Compound	Symmetry	System	measured	Method	Remark	Result
Ba3ZrCr2O9	P-3m1	neutral H interstitial, 30-atom cell	-	HISS	-	total spin moment per cell 9 Bohr magnetons; largest local spin magnetic moment μ$_{spin}$ 2.281 Bohr magnetons
Rb2InBiI6	Fm-3m	-	-	DFT (r2SCAN)	-	electron effective mass 0.09 m_0
fully lithiated graphite (LiC$_{6}$)	-	(10$\bar{1}$0) surface, slab thickness = 11.2 Å	bulk LiC6 (P6/mmm): band gap 0 eV (a metal, no gap)	DFT (PBEsol)	-	calculated energy gap 0.00 eV
rhombohedral CdAl$_{2}$SnO$_{6}$	R3, #146	neutral Cd vacancy defect, 40-atom supercell	-	hybrid DFT (HSE06)	-	calculated largest eigenvalue gap in the neighborhood of the Fermi level 2.867 eV; calculated gap between the highest occupied and lowest unoccupied levels 0.233 eV; total spin moment per cell 2 Bohr magnetons; largest local spin magnetic moment μ$_{spin}$ 0.428 Bohr magnetons
trigonal Li$_{2}$TeF$_{6}$	P312, #149	-	-	DFT (PBEsol)	-	unit cell dimension a 5.256 angstrom; unit-cell parameter c 4.538 angstrom; density ρ 3.908 g/cm^3; ⟨d$_{NN}$⟩ 2.056 angstrom; average distance from Li to its 6 nearest neighbors 2.080 angstrom
orthorhombic LaTaO$_{4}$	-	Mo-on-La substitution, substituted fraction x = 1/4	-	hybrid DFT (HSE06)	doubtful: differences from other cells or methods may come from unequal k-meshes, smearings or other settings	largest local spin magnetic moment μ$_{spin}$ 1.870 Bohr magnetons
tetragonal Y$_{2}$Zn$_{2}$In	P4/mbm, #127	Sc-on-Y substitution, substituted fraction x = 1/12	-	DFT (r2SCAN)	-	electronic DOS in a window of about ±0.4 eV centered on the Fermi energy 0.659 states/eV per atom
Ga2Te5	C2/m	-	-	r²SCAN+D4	-	m$_{h}$* (harmonic average over directions) 0.304 m_0
NiAl2	Immm	(100) surface, 7.8 Å film	-	TM	-	electronic DOS in a window of about ±0.2 eV centered on the Fermi energy 0.319 states/eV per atom
MnRh2Sb	I4/mmm	-	-	DFT (PBEsol)	-	electronic DOS in a window of about ±0.2 eV centered on the Fermi energy 0.353 states/eV per atom; mean carrier speed at the Fermi energy 5.324 10⁵ m/s; spin polarization near E$_{F}$ 12.44 %; isotropic shear modulus μ (Hill approximation) 76.39 GPa; VRH-averaged elastic modulus E 203.1 GPa; C$_{11}$ 266.8 GPa
monoclinic Hf$_{2}$Ta$_{3}$(0 0 1)	C2/m, #12	slab thickness = 5.8 Å	-	DFT (r2SCAN)	-	⟨d$_{NN}$⟩ 2.733 angstrom; film thickness t from the outermost nuclear positions 4.961 angstrom; shortest interatomic distance 2.593 angstrom
tetragonal BaIn$_{2}$Ga$_{2}$(1 0 0)	I4/mmm, #139	slab thickness = 9.5 Å	-	MS-B86bl	-	work function φ 3.53 eV
orthorhombic KO(1 1 0)	Cmce, #64	slab thickness = 9.6 Å	-	hybrid DFT (HSE06)	-	surface energy 0.36 J/m2
tetragonal LiCdPSe$_{4}$	I$\bar{4}$, #82	-	-	hybrid DFT (HSE06)	-	calculated largest eigenvalue gap in the neighborhood of the Fermi level 2.822 eV; calculated gap between the highest occupied and lowest unoccupied levels 2.822 eV
Rh4InSe8	F-43m	(001) surface, 15.8 Å film	-	DFT-LDA	doubtful: it includes the strain energy of another functional's geometry	surface energy 0.53 J/m2
InSbSeTe2	-	neutral Te vacancy (next to 3 In) in a sheet, 35-atom cell	-	hybrid DFT (HSE06)	-	calculated largest eigenvalue gap in the neighborhood of the Fermi level 0.962 eV; calculated gap between the highest occupied and lowest unoccupied levels 0.173 eV